Calculated properties

## rhombohedral tellurium trioxide (space group R-3c, #167)
AFQMC on cohesion (with the RPA's size correction) results
cohesive energy by AFQMC: 3.55 eV per atom
share of the cohesive energy that comes from correlation: 70 %

## B1 scandium nitride
AFQMC on cohesion (with the RPA's size correction) results
cohesive energy by AFQMC: 6.41 eV per atom
share of the cohesive energy that comes from correlation: 38 %
experiment: cohesive energy 6.7 eV per atom (rock-salt)